Computed values

BaSrBiSbO6 (space group R3), neutral O vacancy (4-fold site), 30-atom cell
functional: r2SCAN+rVV10+SOC
calculated largest Eg near the Fermi energy: 1.506 eV
calculated energy gap between occupied and unoccupied states: 1.506 eV